{"formula": "gallium mononitride (GaN)", "case": "titanium interstitial, charge +3, spin 1/2, about Cs symmetry, nucleus: Ga with 4 N at 1.94 to 2.00 Å, 3.64 Å from the atom with the most spin, mean of 2 alike", "xc": "PBEsol on HSE06 geometries", "⁶⁹Ga quadrupole coupling constant [MHz]": 14.2, "site spin magnetisation (Voronoi-cell integration) [electrons]": 0.004}